First-principles data

| compound | system | functional | remark | standard Gibbs energy change at 25 °C [kJ/mol] |
|---|---|---|---|---|
| aqueous conversion of [Hf(HO2)2(OH)2(H2O)2] (distorted pentagonal bipyramidal, singlet, ligand bound by 2 O and 1 OH, protonated at O and coordinated O) to [Hf(HO2)2(OH)2(H2O)] (pentagonal bipyramidal, singlet, ligand bound by 2 O and 2 OH, protonated at coordinated O ×2) | balanced by liquid water; ligand, in any protonation state: peroxide | r²SCAN-D4/SMD//B3LYP-D4 with no outer waters | not checked against measurements | -4.3 |